{"formula": "vacant Ge site near the boundary between Al2O3 and a Ge(001) substrate", "case": "0.6 Å into the Ge from interface 1, the upper (001) face of Ge against Al2O3, at a site bonded to 2 Ge + 2 O", "xc": "HISS", "remark": "one site in one model; the defect moves or rebonds away from this site; includes a wider rearrangement of the stack; its rebonding leaves an atom further out short of a bond; not converged with the cell's size; the same calculation in HSE06 missed its lab check", "trap energy ET − EV for the -2/-4 transition, referenced to the Ge valence band [eV]": 0.82}
{"formula": "three-coordinate B bonded to three Ge atoms in place of a dangling-bond Ge near the HfO2/Ge(001) boundary", "case": "interface 2 (lower Ge(001) face in contact with HfO2), 0.6 Å into the Ge", "xc": "HISS", "remark": "one site in one model; the same calculation in HSE06 missed its lab check", "trap energy ET − EV for the 0/-1 transition, referenced to the Ge valence band [eV]": 0.78}
{"formula": "vacant Ge site near the boundary between GeO2 and a Ge(001) substrate", "case": "5.1 Å from interface 1 into the Ge, bonded to 4 Ge atoms", "xc": "HISS", "remark": "one site in one model; one charge is only metastable; a nearby site is lower; a lower state of another sort isn't counted; not converged with the cell's size; the same calculation in HSE06 missed its lab check", "trap energy ET − EV for the -3/-4 transition, referenced to the Ge valence band [eV]": 1.26}